Simulation summary

compound; symmetry; case; theory; remark; conduction-band effective mass [m₀]; observed
C6H6Al2F2O4; #2; -; r2SCAN+D4; -; 1.41; -
IrKTe2; #166; -; DFT-LDA; -; 0.22; -
ordered Cd0.5Zn0.5Te; #115; +2% uniaxial strain along [110]; DFT (PBEsol); -; 0.07; -
PbS2Zn; #122; -; DFT (r2SCAN); doubtful; 0.45; -
wurtzite CdS; #186; +1% uniaxial strain along [1-100]; PBEsol+D3(BJ); -; 0.11; unstrained CdS (hexagonal, P63mc): electron mass = 0.21 m_e
PbMg2ZnTe4; Pmm2; -; DFT (PBEsol); -; 0.49; -
GaO3Sb; #221; -; DFT (PBEsol); -; 0.16; -
Cu3TaS3Te; R3m; -2% uniaxial strain along [1-100]; rev-vdW-DF2; doubtful; 1.12; -
AuKS2; #63; on the lattice of RbAuS2; DFT-LDA; -; 0.53; -
F6SnTl2; #225; -; DFT (PBEsol); -; 0.62; -
C22H24S2; P-1; at 3 GPa; r2SCAN+D3(BJ); -; 4.11; -
C8H6O4S2W; #2; at 2 GPa; rev-vdW-DF2; -; 2.93; -